DFT results

Au3GaSn (P21/m), (0 1 0) slab, 8.4 Å film
functional: r2SCAN-L
WF: 4.55 eV

BaIn2Ga2 (I4/mmm), (1 0 0) slab, 7.1 Å film
functional: MS-B86bl
WF: 3.63 eV